Calculated properties

1. the Mo adatom on Si-terminated C11b MoSi2(101), ideal cut, lowest-energy termination: RPBE (remark: the same calculation in r2SCAN missed its lab check on pure metals' adatoms; a lower path may exist; this ideal face wouldn't be stable in equilibrium; may not be converged with the cell's size) activation energy of diffusion, formation plus migration (across [010], stoichiometric crystal at 300 °C) 3.49 eV